DFT results

When [VOCl₂(OH)(H₂O)]⁻ in aqueous solution (distorted trigonal bipyramidal, doublet) is calculated with ωB97M-V/SMD//B3LYP-D4 with no outer waters, the unpaired spin population on the V atom is 1.11.